4H-SiC (P63mc), F on C's site next to Si on C's site, 4H polytype, charge 0, spin 1/2, on the quasi-cubic site of C and the quasi-cubic site of C, about C1 symmetry, nucleus: C with 4 Si at 1.86 to 1.91 Å, 1.86 Å from the atom with the most spin
functional: DD-PBE0 on HSE06 geometries
isotropic ¹³C hyperfine coupling constant: 40.7 MHz
dipolar ¹³C hyperfine coupling constant T (A∥ = a_iso + 2T): 4.30 MHz
Voronoi atomic spin population ρ: 0.062 electrons

carbon (Fd-3m), V(C)–S(C), charge -1, spin 1/2, about D3d symmetry, nucleus: C with 4 C at 1.52 to 1.55 Å, 2.67 Å from the atom with the most spin, mean of 12 alike
functional: DD-PBE0 on HSE06 geometries
isotropic ¹³C hyperfine coupling constant: -3.89 MHz
dipolar ¹³C hyperfine coupling constant T (A∥ = a_iso + 2T): 0.35 MHz
Voronoi atomic spin population ρ: 0.000 electrons